Computed values

Formula  Case  Functional  Remark  Calculated median separation of the highest occupied and lowest unoccupied states at Γ, including tail states [eV]
low-density a-SiO2  for a set of 5 structural models, each with 108 atoms  PBE0-D3(BJ) on r²SCAN+rVV10 geometries  the glass is a bond-switching model  8.24